DFT results

With r2SCAN meta-GGA, we obtain for Y6In3O2 in #139 an E_form of -1.5 eV per atom.
Calculations on Ce2NiAl4Ge2 in #139 with r2SCAN meta-GGA yield an E_form of -0.7 eV per atom.
With r2SCAN meta-GGA, we obtain for C15 HfFe2 an E_form of -0.3 eV per atom.
Calculations on Mn5GeSi2 in #38 with r²SCAN+rVV10 yield an E_form of -0.3 eV per atom.
With HSE06 hybrid DFT, we obtain for ordered CuIn0.5Ga0.5S2 in #121 an E_form of -0.7 eV per atom.
With r²SCAN+rVV10, we obtain for Cu6MnWSe8 in #115 an E_form of -0.3 eV per atom.
With r2SCAN meta-GGA, we obtain for Ca3SnSe4 in #65 an E_form of -1.8 eV per atom.
Calculations on ordered ZnTe0.8Se0.2 in #82 with r²SCAN+rVV10 yield an E_form of -0.6 eV per atom.
Calculations on Cu2CdGeTe3S in #8 with r2SCAN meta-GGA yield an E_form of -0.3 eV per atom.
Calculations on Bi4HgSe7 in #12 with r²SCAN+rVV10 yield an E_form of -0.4 eV per atom.
With r2SCAN meta-GGA, we obtain for RhNb31N32 in Pm-3m an E_form of -1.1 eV per atom.
With r²SCANh, we obtain for Cu2InBSe4 in #121 an E_form of -0.4 eV per atom.